Simulation summary

Formula & Symmetry & Theory & Remark & Result \\
\hline
(21-34)-oriented AlO6Sc3 surface & R-3, #148 & G₀W₀@r2SCAN, with the vacuum from r2SCAN & - & E_vac − E_CBM (G0W0, most stable face) 0.30 eV; G₀W₀ ionization energy (IE) of the lowest-energy facet 7.57 eV \\
(0 0 1)-oriented scheelite-type barium tungstate surface & - & band alignment in G0W0 (on r2SCAN's bands) & - & E_vac − E_CBM (G0W0, most stable face) 1.31 eV \\
(0 1 0)-oriented O7Si2Sn2 surface & P-1, #2 & G₀W₀@r2SCAN, with the vacuum from r2SCAN & - & E_vac − E_CBM (G0W0, most stable face) 2.67 eV; G₀W₀ ionization energy (IE) of the lowest-energy facet 7.78 eV \\
(3 1 0)-oriented bismuth metasilicate surface & Cmc21, #36 & G₀W₀@r2SCAN, with the vacuum from r2SCAN & about 1.4 eV less on a face of like energy & E_vac − E_CBM (G0W0, most stable face) 3.31 eV; G₀W₀ ionization energy (IE) of the lowest-energy facet 7.81 eV \\